Calculated properties

Q: What does r2SCAN+rVV10 give for InGaAs2(112) [zincblende (110)] with an InGaP2(112) [zincblende (110)] overlayer, fit 2?
A: The interfacial separation energy per unit area is 1.66 J/m², the minimum distance across the interface is 2.39 Å and the interfacial dipole shift is 0.10 eV.

Task: estimate the r2SCAN+rVV10 result for AlGa3N4(010) [wurtzite (11-20)] with a Rb2O(100) overlayer.
Answer: work of separation (WoS) 0.33 J/m², minimum interfacial distance 3.02 Å and interface dipole potential step ΔV -1.89 eV

Q: What does r2SCAN+rVV10 give for P63/mmc Ru(0001) on Im-3m Fe(111)?
A: The work of separation (WoS) is 4.40 J/m², the minimum interfacial distance is 2.35 Å and the CPD is 1.37 eV.

Q: What does r2SCAN+rVV10 give for TeO3(01-12) with a trigonal SiO2(10-10) overlayer?
A: The work of separation (WoS) is 4.07 J/m², the minimum interfacial distance is 1.62 Å and the interface dipole potential step ΔV is 1.02 eV.

Q: What does r2SCAN+rVV10 give for AuI(001) with a CaSe(100) overlayer?
A: The work of separation (WoS) is 0.26 J/m², the minimum interfacial distance is 3.54 Å and the interface dipole potential step ΔV is 0.14 eV.

Task: estimate the r2SCAN+rVV10 result for Pm-3m LaZn(100) on P4/nmm BiOF(001) (remark: this method failed a lab check: work of separation).
Answer: work of separation (WoS) 1.38 J/m²

Task: estimate the r2SCAN+rVV10 result for Li2Te(110) with a La2Hf2O7(110) overlayer.
Answer: work of separation (WoS) 0.63 J/m², minimum interfacial distance 1.83 Å and interface dipole potential step ΔV -0.65 eV

Task: estimate the r2SCAN+rVV10 result for Pm-3m FeNi3(100) on I4/mcm W5Si3(100).
Answer: work of separation (WoS) 3.68 J/m², minimum interfacial distance 2.39 Å and CPD 0.47 eV